First-principles data

Formula	Symmetry	Case	Method	Remark	WF [eV]
hexagonal TaCo(10-10) surface	P6₃/mmc	film thickness 4.3 Å	PBEsol+SOC	-	4.4
FeIr2Rh	-	(100) film, about 8 Å thick ({110} on the underlying tetragonal axes), with Cr for the outermost Fe	DFT-HSE06	doubtful	5.1
LaPdCd	P-62m	(10-10) surface, 13.2 Å film	DFT-PBEsol	-	3.0
hexagonal MoPt₃Pd₃(0001) surface	P6₃/m	film thickness 6.7 Å	r2SCAN+rVV10	-	5.3